Calculations on gaseous VEt4 (name: tetraethylvanadium) with B2GP-PLYP-D3(BJ)//ωB97X-D3(BJ) (remark: not checked against measurements; spin-contaminated) yield a VDE (anion) of 1.62 eV.
With PBE0-D3(BJ)//ωB97X-D3(BJ), we obtain for gaseous SiF3(hmds) (name: (bis(trimethylsilyl)amino)trifluorosilane) (remark: not checked against measurements; the ion is at best metastable) a VDE (anion) of 2.24 eV.
Calculations on gaseous AlCl2(iPr-amd) (name: dichloro(N,N'-diisopropylacetamidinato)aluminium) with ωB97M-V//ωB97X-D3(BJ) (remark: not checked against measurements; the ion is at best metastable) yield a VDE (anion) of 1.16 eV.
With PBE0-D3(BJ)//ωB97X-D3(BJ), we obtain for gaseous CuCl(NCMe) (name: (acetonitrile)chlorocopper) (remark: not checked against measurements) a VDE (rearranged anion) of 2.62 eV.